Simulation summary

According to hybrid DFT (HSE06), Co2Zn3Si (Fd-3m, no. 227) has a maximum magnitude of the atomic-sphere moment μ(Co) of 1.01 Bohr magnetons.